DFT results

LAK on r²SCAN geometries gives a Ga atom (bonded to 4 O; 3.28 Å from the defect) at an O vacancy holding one H (charge -1; as H on metal; the missing O was bonded to 1 In, 1 Ga and 2 Zn; nearest metals Zn at 1.9 Å, Zn at 2.1 Å, In at 2.7 Å, Ga at 2.7 Å and Zn at 3.1 Å) in amorphous-phase InGaZnO₄ (remark: such values missed their lab check; a learned potential made the glass; metals trap two of the electrons, and in HSE06 such forms are almost never as stable as charge +1) a C_Q(⁷¹Ga) of 16.4 MHz.